DFT results

(100) RuMo2Se4 surface [P-1]
functional: r2SCAN+rVV10
specific surface energy: 0.43 J m⁻²

(100) Tl2LuSc5Te10 surface [C2/m]
functional: DFT-r2SCAN
specific surface energy: 0.27 J m⁻²

In2SnS [I-42d]
functional: DFT-HSE06
formation energy from the elements: -0.25 eV per atom

Cu2ZnMn5Te8 [P-4m2]
functional: DFT-r2SCAN
mean atomic volume: 29.3 A^3/atom